Simulation summary

With RPBE//rev-vdW-DF2, we obtain for Al(CH3)3* dissociation to Al(CH3)2* + CH3* on CH3-precovered Rh(211) (7.5 CH3 nm⁻²) (supercell area of 1.07 nm²) (remark: the layer rearranges into a higher form than its reference, and a lower one may exist) an energy of the transition state relative to the gas-phase reactant of 2.89 eV.
Calculations on the reaction H2O* → OH* + H* on Ru(10-15) precovered with 1.2 dmpd per nm² (1.69 nm² cell, dmpd: 2,4-dimethylpentadienyl) with RPBE//rev-vdW-DF2 (remark: any barrier to entering the layer is left out) yield an energy of the transition state relative to the gas-phase reactant of 0.38 eV.